DFT results

Calculations on the Sr-Ir-Cu-Al compound Sr2IrCuAl4 [Amm2, No. 38] with r²SCAN yield a nearest neighbours (Cu–Al) of 2.51 Å, a nearest neighbours (Ir–Al) of 2.53 Å, a nearest neighbours (Sr–Ir) of 3.09 Å and a nearest neighbours (Sr–Cu) of 3.12 Å. With r2SCAN+rVV10, we obtain for the bismuth indium aluminum selenide BiIn2AlSe6 [C2/c, No. 15] a quadrupole coupling size (In) of 241 MHz, a highest NQR line (In) of 39.2 MHz, a field gradient Vzz (Al) of -1.68 ×10²¹ V/m², a field gradient's asymmetry (Al) of 0.82, a quadrupole coupling size (Al) of 5.96 MHz and a highest NQR line (Al) of 1.62 MHz. With r²SCAN, we obtain for the Mg-Pd-Cu compound Mg12PdCu6 [Im-3, No. 204] a reflectance (450 nm) of 81 %, a reflectance (550 nm) of 84 %, a reflectance (633 nm) of 83 % and a reflectance (650 nm) of 84 %. Calculations on M'-fergusonite holmium tantalate with HSE (remark: 4f levels left out) yield a calculated band gap of 5.70 eV. With r²SCAN, we obtain for EuAlH5 [P212121] a nearest neighbours (Al–H) of 1.68 Å and a nearest neighbours (Eu–H) of 2.41 Å. With r2SCAN+rVV10, we obtain for the sodium thallium mercury bromide Na3Tl3HgBr8 [R-3m, No. 166] a mean Bader basin volume (Na) of 9.6 Å³, a mean Bader basin volume (Tl) of 32.5 Å³, a mean Bader basin volume (Hg) of 21.4 Å³ and a mean Bader basin volume (Br) of 39.2 Å³. Calculations on the mercury cadmium gold oxide HgCd2AuO4 [C2/m, No. 12] with HSE yield a calculated least direct gap of 0.25 eV. With r²SCAN, we obtain for KLiO6P2 [C2/c, No. 15] an electron mass (at 6° from [101]) of 0.56 m_e and an electron mass (across that direction) of 0.57 m_e. With r2SCAN+rVV10, we obtain for Ba2S2Se2U [I4/mmm, No. 139] a field gradient Vzz (S) of -3.11 ×10²¹ V/m², a field gradient's asymmetry (S) of 0.52, a quadrupole coupling size (S) of 5.22 MHz and a highest NQR line (S) of 2.73 MHz. Calculations on IrPTe [P21/c] with r²SCAN yield an elastic constant (C44) of 90.6 GPa, an elastic constant (C55) of 72.1 GPa, an elastic constant (C66) of 103 GPa, an elastic constant (C15) of 19.0 GPa, an elastic constant (C25) of -5.5 GPa and an elastic constant (C35) of -6.0 GPa. Calculations on the zinc thallium phosphide Zn4TlP3 [R-3m, No. 166] with r²SCAN yield a volume of 20.0 Å³ per atom. Calculations on the Sc-Ni-Zn compound Sc2NiZn16 [R3m, No. 160] with r²SCAN yield a plasma frequency of 3.45 eV, a rms Fermi velocity of 4.19 ×10⁵ m/s, a resistivity times mean free path of 19.0 ×10⁻¹⁶ Ω m², a lowest plasma frequency of 3.25 eV, a highest plasma frequency of 3.82 eV and a resistivity times mean free path along best axis of 15.7 ×10⁻¹⁶ Ω m². With r²SCAN, we obtain for the lanthanum yttrium sulfide La4YS5 [I4/m, No. 87] a field gradient Vzz (La) of 2.21 ×10²¹ V/m², a field gradient's asymmetry (La) of 0.11, a quadrupole coupling size (La) of 11.0 MHz, a highest NQR line (La) of 2.36 MHz, a field gradient Vzz (Y) of 4.46 ×10²¹ V/m² and a field gradient's asymmetry (Y) of 0.00. With r2SCAN+U+rVV10, we obtain for the cobalt tin bromide CoSn2Br6 [C2/c, No. 15] an energy above hull of 68 meV/atom, a density of 4.37 g/cm³ and a formation energy with spin-orbit coupling of -0.705 eV/atom. With r²SCAN, we obtain for the Sc-Mg-Ag compound Sc3Mg3Ag2 [Pmmm, No. 47] a plasma frequency of 3.69 eV, a rms Fermi velocity of 3.99 ×10⁵ m/s, a resistivity times mean free path of 15.5 ×10⁻¹⁶ Ω m², a lowest plasma frequency of 3.41 eV, a highest plasma frequency of 4.15 eV and a resistivity times mean free path along best axis of 13.0 ×10⁻¹⁶ Ω m². Calculations on Mg4RhAg [P4/mmm] with r²SCAN yield a formation energy of -0.29 eV per atom. Calculations on hafnium disilicide [P6_222, No. 180] with r²SCAN yield an absorption of a small sphere in water (400 to 700 nm) of 10 μm²/μm³ and an absorption of a small sphere in water (700 to 1350 nm) of 5.9 μm²/μm³. Calculations on BrHK2 [Pnma, No. 62] with r2SCAN+rVV10 yield a volume of 28.8 Å³ per atom. Calculations on the zirconium molybdenum silicide ZrMoSi [I4/mmm, No. 139] with r²SCAN yield a formation energy of -0.68 eV per atom. Calculations on the rubidium copper oxide RbCuO2 [Cmcm, No. 63] with GW (G0W0@r2SCAN) yield a calculated band gap of 3.29 eV. With r²SCAN, we obtain for the calcium zinc fluoride CaZnF4 [I4_1/a, No. 88] a field gradient Vzz (Ca) of -0.52 ×10²¹ V/m², a field gradient's asymmetry (Ca) of 0.00, a quadrupole coupling size (Ca) of 0.517 MHz, a highest NQR line (Ca) of 0.111 MHz, a field gradient Vzz (Zn) of 3.07 ×10²¹ V/m² and a field gradient's asymmetry (Zn) of 0.00. Calculations on the Ba-Ca-Al compound BaCa2Al9 [R-3m, No. 166] with r²SCAN yield an absorption of a small sphere in water (400 to 700 nm) of 13 μm²/μm³ and an absorption of a small sphere in water (700 to 1350 nm) of 3.5 μm²/μm³. With r²SCAN, we obtain for the In-Ga compound InGa3 [Cmcm, No. 63] a states at the Fermi level of 0.34 per eV per atom. With r²SCAN, we obtain for the Sr-Ca-Y-Pd compound SrCa2YPd [P4/mmm, No. 123] a quadrupole coupling size (Pd) of 216 MHz and a highest NQR line (Pd) of 64.8 MHz. With r²SCAN, we obtain for LaCoC2 [Amm2] a colour CIELAB (L*) of 71, a colour CIELAB (a*) of -2, a colour CIELAB (b*) of 0.00 and a colour CIELAB (C*) of 2. With r2SCAN shifted to the HSE06 gap, we obtain for Cu2MgS2Se2Si [C2, No. 5] a refractive index at long wavelengths of 2.48, an electronic permittivity of 6.16, a refractive index at 589 nm of 2.65, a birefringence at long wavelengths of 0.083, a birefringence at 589 nm of 0.110 and an onset of direct absorption at 1 per μm of 2.58 eV. With r2SCAN+rVV10, we obtain for the thallium calcium plutonium chloride TlCa2PuCl8 [P2/m, No. 10] a sizes of spin moments (with spin-orbit coupling, Pu) of 4.55 μB and a net spin moment (with spin-orbit coupling) of 4.86 μB per formula unit. Calculations on the yttrium iron chloride Y7FeCl12 [R-3, No. 148] with r2SCAN+rVV10 yield an elastic constant (C11) of 44.0 GPa, an elastic constant (C12) of 19.9 GPa, an elastic constant (C13) of 13.4 GPa, an elastic constant (C33) of 23.1 GPa, an elastic constant (C44) of 14.5 GPa and an elastic constant (C14) of 5.0 GPa. Calculations on the magnesium manganese chromium oxide MgMn3CrO8 [C2/m, No. 12] with r2SCAN+U yield a nearest neighbours (Mn–O) of 1.88 Å, a nearest neighbours (Cr–O) of 2.01 Å and a nearest neighbours (Mg–O) of 2.08 Å. Calculations on Cs5InBr6 [C2/m] with r2SCAN+rVV10 yield a nearest neighbours (In–Br) of 3.38 Å and a nearest neighbours (Cs–Br) of 3.55 Å. With r²SCAN, we obtain for the Mg-Cu-Zn compound MgCu5Zn7 [Imm2, No. 44] a resistivity times mean free path along worst axis of 16.1 ×10⁻¹⁶ Ω m². With r²SCAN, we obtain for the Mössbauer hyperfine parameters of 193Ir in IrSbSe [Pca2_1, No. 29] an isomer shift against Ir metal (Ir) of -0.70 mm/s.